Computed values

Crystal, Case, Theory, Remark, Result
bare Mo(110), "inhibitor layer of trimethylamine (bound by NMe3 → C3H8N* + ½ H2), 1.54 nm² cell", r²SCAN+rVV10, this method missed its lab check on layers' densities and losses; its electronic state is in doubt, reaction energy per added molecule from 0 to 0.7 per nm² -1.44 eV; reaction energy per added molecule from 0.7 to 1.3 per nm² -1.21 eV; reaction energy per added molecule from 1.3 to 2 per nm² -0.97 eV; reaction energy per added molecule from 2 to 2.6 per nm² -0.97 eV; reaction energy per added molecule from 2.6 to 3.3 per nm² -0.69 eV; reaction energy per added molecule from 3.3 to 3.9 per nm² -0.06 eV
W(110) (clean surface), "ordered monolayer of the thiol C6H5F9S (R-SH → RS* + ½ H2, R = 1H,1H,2H,2H-perfluorohexyl)", optB88-vdW on rev-vdW-DF2 geometries, "not checked against measurements; a small difference, which magnifies errors", "ΔE per added molecule (2.36 → 2.83 molecules/nm², ΔE < 0 favorable) -2.9 eV; ΔE per added molecule (2.83 → 3.54 molecules/nm², ΔE < 0 favorable) -2.7 eV"
bare (100) face of copper, "inhibitor layer of (dimethylamino)trimethylsilane (bound by SiMe3(NMe2) → SiC5H14N* + ½ H2), lateral cell area: 1.01 nm²", optB88-vdW//r²SCAN+rVV10, r2SCAN+rVV10 missed its lab check on layers' densities and losses, reaction energy per added molecule from 0 to 1 per nm² -0.24 eV
amorphous SiO2 with 4.1 OH per 100 Å² of surface, "inhibitor layer of CF3C2H4SH (bound by CF3C2H4SH + OH* → C3H4SF3* + H2O), lateral cell area: 1.45 nm²", HSE06-D3(BJ)//r²SCAN+rVV10, r2SCAN+rVV10 missed its lab check on layers' densities and losses; one patch of a glass that a learned potential made; the full layer is unfavourable at 200 °C and 100 Pa; the slab has a lower form; this layer may not form, reaction energy per added molecule from 2.8 to 3.4 per nm² 0.52 eV; reaction energy per added molecule from 3.4 to 4.1 per nm² 0.95 eV
bare rutile TiO2(110), "ordered monolayer of the thiol C12H26S (R-SH → RS* + H*, R = dodecyl, H* on a surface anion)", BEEF-vdW on rev-vdW-DF2 geometries, "not checked against measurements; sensitive to the slab's thickness; a small difference, which magnifies errors; at one density or more, protons moved, so the layer isn't quite the equation's product", "ΔE per added molecule (2.61 → 3.49 molecules/nm², ΔE < 0 favorable) -1.1 eV"
bare (0001) face of ruthenium, "inhibitor layer of 1,2,4-triazole (bound by triazole → C2H3N3*), lateral cell area: 1.57 nm²", optB88-vdW//r²SCAN+rVV10, r2SCAN+rVV10 missed its lab check on layers' densities and losses, reaction energy per added molecule from 0 to 0.6 per nm² -3.21 eV; reaction energy per added molecule from 0.6 to 1.3 per nm² -2.95 eV; reaction energy per added molecule from 1.3 to 1.9 per nm² -2.77 eV; reaction energy per added molecule from 1.9 to 2.5 per nm² -3.09 eV; reaction energy per added molecule from 2.5 to 3.2 per nm² -2.79 eV; reaction energy per added molecule from 3.2 to 3.8 per nm² -2.89 eV
clean (-111) surface of monoclinic HfO2, "ordered monolayer of the thiol C7H8S (R-SH → RS* + H*, R = benzyl, H* on a surface anion)", optB88-vdW on rev-vdW-DF2 geometries, "not checked against measurements; a small difference, which magnifies errors; at one density or more, protons moved, so the layer isn't quite the equation's product", "ΔE per added molecule (2.29 → 4.58 molecules/nm², ΔE < 0 favorable) -1.3 eV"
"TiN (100), bare", "inhibitor layer of methanethiol (bound by MeSH → CH3S* + ½ H2), lateral cell area: 1.78 nm²", optB88-vdW//r²SCAN+rVV10, r2SCAN+rVV10 missed its lab check on layers' densities and losses; its electronic state is in doubt, reaction energy per added molecule from 0 to 0.6 per nm² -1.25 eV; reaction energy per added molecule from 0.6 to 1.1 per nm² -1.28 eV; reaction energy per added molecule from 1.1 to 2.2 per nm² -1.23 eV; reaction energy per added molecule from 2.2 to 2.8 per nm² -1.33 eV; reaction energy per added molecule from 2.8 to 3.4 per nm² -1.33 eV; reaction energy per added molecule from 3.4 to 3.9 per nm² -1.27 eV
amorphous Al2O3 with 7.2 × 10¹⁴ F atoms/cm², "inhibitor layer of aniline (bound by aniline → aniline*), lateral cell area: 1.11 nm²", optB88-vdW//r²SCAN+rVV10, r2SCAN+rVV10 missed its lab check on layers' densities and losses; one more molecule would fit; one patch of a glass that a learned potential made; the slab has a lower form, reaction energy per added molecule from 0 to 0.9 per nm² -2.10 eV; reaction energy per added molecule from 0.9 to 1.8 per nm² -1.21 eV
unmodified Cu2O (111) surface, "ordered monolayer of the thiol C8H18S (R-SH → RS* + H*, R = octyl, H* on a surface anion)", rev-vdW-DF2, "not checked against measurements; a non-stoichiometric surface may be more stable; a small difference, which magnifies errors; at one density or more, the molecules pull a cation off the surface, and may etch it; at one density or more, includes a rearrangement of the surface", "ΔE per added molecule (3.23 → 4.84 molecules/nm², ΔE < 0 favorable) -2.2 eV"